The (1 1 0) surface plane of monoclinic SrAl4O7 (space group C2/c) (AlO-terminated, with O beneath) was studied in DFT-r2SCAN, where its displacement of surface aluminum atoms away from the middle of the slab equals -0.41 angstrom and its displacement of surface oxygen atoms away from the middle of the slab equals 0.04 angstrom. Within r2SCAN with HSE06 band edges, a substitutional As impurity at the S site (As_S) in rhombohedral Au3SbS3 (space group R3c) is found to have an emission bandwidth at 300 K for electron capture by a center of charge 0 of 0.26 eV. Within r2SCAN with HSE06 band edges, O vacancy in Ga7AlO12 (space group P-1) (site 2i at 0.45 0.22 0.44, in the growth that favours it most) (remark: further charges may be stable) is found to have a midgap formation energy of 0.33 eV. The (1 1 0) surface plane of cubic Y2O3 (space group Ia-3) (YO2-terminated, with O, 2 Y, O, YO2 and YO3 beneath, from the bulk band edges) was studied in DFT-r2SCAN, where its ionization potential equals 5.3 eV. Within r2SCAN with HSE06 band edges, a missing Ge atom (V_Ge) in pyroxene CaZnGe2O6 is found to have a (+2/+1) CTL above the VBM of 0.81 eV, a (+2/+1) CTL below the CBM of 3.69 eV, a (+1/0) CTL above the VBM of 1.19 eV, a donor ionization energy (+1/0) of 3.32 eV, an acceptor ionization energy (0/-1) of 2.29 eV and a (0/-1) CTL below the CBM of 2.22 eV. A missing Al atom (V_Al) in hexagonal BaAl(BO3)F2 (space group P-62c) was studied in DFT-HSE06 (remark: further charges may be stable), where its (-2/-3) CTL above the VBM equals 3.17 eV and its (-2/-3) CTL below the CBM equals 5.13 eV. The (110) surface of K2ZnCl4 (space group Pna21) (ending in 2 Cl over K, from the bulk band edges) was studied in DFT-HSE06, where its ionization potential equals 7.3 eV. A substitutional Er impurity at the Al site (Er_Al) in tetragonal Al2CS (space group P-4m2) was studied in r2SCAN with HSE06 band edges (remark: 4f levels left out), where its (+2/+1) CTL above the VBM equals 0.10 eV, its (+2/+1) CTL below the CBM equals 1.08 eV, its (+1/0) CTL above the VBM equals 0.71 eV and its donor ionization energy (+1/0) equals 0.47 eV. Within r2SCAN with HSE06 band edges, a missing Zn atom (V_Zn) in tri-alpha-PbO2-type ZnTa2O6 is found to have an unpaired-spin count for q = +3 of 1, an unpaired-spin count for q = +2 of 0.00 and an unpaired-spin count for q = -2 of 0.00. The (21-34) surface of SrCaSe2 (space group R-3m) (ending in SrCaSe2 over SrCaSe2, from the bulk band edges) was studied in r2SCAN+rVV10, where its EA equals 2.3 eV. Within DFT-r2SCAN, the (0001) surface plane of hexagonal EuCuAs (space group P63/mmc) (terminated by a half-occupied layer of Eu, with CuAs beneath) is found to have an E_vac − E_F of 2.4 eV. orthorhombic BiAlSe3 (space group Ama2) was studied in r2SCAN+rVV10, where its layer exfoliation energy equals 12.0 meV/Å², its E_exfol/atom equals 31 meV/atom and its exfoliation energy from a more stable stacking equals 15.4 meV/Å². Within r2SCAN+rVV10, monoclinic Ti2IrS6 (space group C2/m) is found to have a calculated monolayer bandgap E_g of 0.00 eV. The (100) surface of Cr5Se8 (space group C2/m) (ending in half a plane of Cr over Se) was studied in DFT-r2SCAN, where its mean in-plane tensile surface stress equals 0.0 N/m. O vacancy in cubic SrTiO3 (space group Pm-3m) (in the growth that favours it most) was studied in r2SCAN with HSE06 band edges (remark: further charges may be stable; The perfect crystal gains by a distortion that a defect or a carrier set off in another calculation, so it is probably unstable at 0 K, and these numbers are for the undistorted form), where its formation energy E_f of the defect with charge +2 for a Fermi level at the top of the valence band equals -6.46 eV, its formation energy E_f of the defect with charge +1 for a Fermi level at the top of the valence band equals -3.13 eV and its formation energy E_f of the defect with charge 0 for a Fermi level at the top of the valence band equals 0.21 eV. Within DFT-HSE06, a defect pair of a substitutional S impurity at the O site and a substitutional S impurity at the O site (S_O–S_O) in beta-Ga2O3 is found to have a defect magnetic moment μ in the q = +2 state of 0 μB and a defect magnetic moment μ in the q = 0 state of 0 μB. Within r2SCAN with HSE06 band edges, a substitutional Si impurity at the Sb site (Si_Sb) in cubic Ba2ScSbO6 (space group Fm-3m) (remark: further charges may be stable) is found to have an acceptor ionization energy (0/-1) of 1.34 eV and a (0/-1) CTL below the CBM of 4.00 eV. Within DFT-HSE06, a S-on-B antisite (S_B) in rhombohedral NaBS2 (space group R-3c) is found to have a (+1/-1) CTL above the VBM of 1.25 eV and a (+1/-1) CTL below the CBM of 2.25 eV. The S_Zn + Zn_S antisite pair in 4H-ZnS (charge: 0) was studied in DFT-r2SCAN, where its defect formation energy E_form of a closely spaced antisite pair equals 7.55 eV. The (1 0 0) surface plane of sarcopside-type Ni3(PO4)2 (O-terminated, with NiPO2 beneath) was studied in r2SCAN+U, where its surface energy σ equals 0.6 J m⁻². Within DFT-HSE06, a defect pair of a substitutional W impurity at the Hf site and a substitutional Si impurity at the Hf site (W_Hf–Si_Hf) in monoclinic HfO2 is found to have a defect magnetic moment μ in the q = +3 state of 1 μB, a defect magnetic moment μ in the q = +2 state of 0 μB, a defect magnetic moment μ in the q = +1 state of 1 μB, a defect magnetic moment μ in the q = 0 state of 2 μB, a defect magnetic moment μ in the q = -1 state of 1 μB and a defect magnetic moment μ in the q = -2 state of 2 μB. Within r2SCAN+rVV10, the (001) surface of Pb2PdBr6 (space group P21/c) (ending in Br over Br and Pb) is found to have a displacement of surface bromine atoms away from the middle of the slab of 0.15 angstrom. The (100) surface of ScPt2In (space group Fm-3m) (ending in half a plane of Pt over ScIn) was studied in DFT-r2SCAN, where its displacement of surface platinum atoms away from the middle of the slab equals -0.23 angstrom. Within DFT-r2SCAN, the (11-23) surface plane of huntite-type YSc3(BO3)4 (O-terminated, with 2 O and B beneath, from the bulk band edges) is found to have an EA of 1.9 eV. Within r2SCAN with HSE06 band edges, a substitutional S impurity at the O site (S_O) in monoclinic Cd2P6O17 (space group P21/c) (Wyckoff 4e, x = 0.45, y = 0.64, z = 0.58) (remark: By its imaginary polar vibration the perfect crystal would distort at 0 K, and these numbers are for the undistorted form) is found to have an unpaired-spin count for q = +2 of 0.00, an unpaired-spin count for q = +1 of 1 and an unpaired-spin count for q = 0 of 0.00. Within r2SCAN with HSE06 band edges, a H interstitial defect (H_i) in rhombohedral CaAl2O(BO3)2 (space group R-3c) (growth conditions most conducive to defect formation) is found to have a formation energy E_f of the defect with charge +1 for a Fermi level at the top of the valence band of -2.34 eV and a formation energy E_f of the defect with charge -1 for a Fermi level at the top of the valence band of 5.71 eV. Within DFT-r2SCAN, a chemically disordered alloy of Cu2SiSe2.688S0.312 (space group Cc) is found to have a mean nearest-neighbour Cu–Se distance of 2.41 angstrom, a mean nearest-neighbour Cu–S distance of 2.29 angstrom, a mean nearest-neighbour Si–Se distance of 2.32 angstrom and a mean nearest-neighbour Si–S distance of 2.21 angstrom. Interstitial H in RbAgSe4 (space group P212121) was studied in DD-RSH-CAM (remark: further charges may be stable), where its (+1/-1) CTL above the VBM equals 1.07 eV and its (+1/-1) CTL below the CBM equals 1.23 eV. C on S's site next to Ta on Mo's site in 2H-MoS2 (space group P63/mmc) was studied in DFT-r2SCAN, where its pairing energy (C_S× + Ta_Mo′ → (C_S-Ta_Mo)′, positive means attraction) equals -0.17 eV and its pairing energy (C_S′ + Ta_Mo′ → (C_S-Ta_Mo)′′, positive means attraction) equals -0.68 eV. A missing As atom (V_As) in monoclinic Mg2Si2AsP3 (space group C2) (growth conditions most conducive to defect formation) was studied in r2SCAN with HSE06 band edges, where its midgap formation energy equals 2.90 eV. A substitutional C impurity at the O site (C_O) in α-V2O5 (at (0.25, 0.25, 1.01), Wyckoff 2a) was studied in r2SCAN+rVV10 with HSE06 band edges (remark: further charges may be stable), where its emission bandwidth at 300 K for hole capture by a center of charge +3 equals 0.59 eV. A substitutional Li impurity at the Mg site (Li_Mg) in tetragonal MgZnTe2 (space group P-4m2) (growth conditions most conducive to defect formation) was studied in r2SCAN+rVV10 with HSE06 band edges (remark: further charges may be stable), where its midgap formation energy equals 0.07 eV.